Simulation summary

We ran HISS on the oxygen vacancy with an added fluorine atom near the interface of monoclinic HfO2(001) deposited on amorphous SiO2 (m-HfO2 side of interface 1, defect-interface separation 0.7 Å) (remark: one site in one model; shallow levels aren't counted; its rebonding leaves an atom further out short of a bond) and found that its stable charge with the Fermi level at the VBM of monoclinic HfO2 is 1 e and its stable charge with the Fermi level at the CBM of monoclinic HfO2 is -1 e.

When the aqueous cleavage of the Si-O bond of Si(OH)3-OAl(OH)2(H2O) (a cluster model of a silicate of Al) by water (helped by H3PO4) (3 further explicit waters, etchant at 1 mol/L, associative path) is calculated with PBE0-D3(BJ)/SMD//B3LYP-D4 (remark: this method missed its lab check; the metal has fewer neighbors than in many solids, so may react far more easily than its film; the metal may hold too few waters; forms with a further bridge, which can be much lower, were left out), the Gibbs energy barrier at 25 °C (largest rise from the reactants or any minimum reached first) is 70.6 kJ/mol and the log10 of the Eyring rate per bond in s⁻¹ (25 °C, 1 mol/L of etchant) is 0.4.